{"compound": "a-InGaZnO₄ at a low density of 4.75 g/cm³", "system": "Ga atom (bonded to 4 O; 3.21 Å from the defect) at an O vacancy holding two H (charge +2; as one H on metal and a hydroxyl; the missing O was bonded to 2 In and 1 Ga; nearest metals Ga at 1.7 Å, In at 2.0 Å, In at 2.3 Å, In at 3.6 Å and Zn at 4.6 Å)", "method": "LAK on r²SCAN geometries", "remark": "such values missed their lab check; a learned potential made the glass", "⁷¹Ga quadrupole coupling constant (C_Q) [MHz]": 9.1}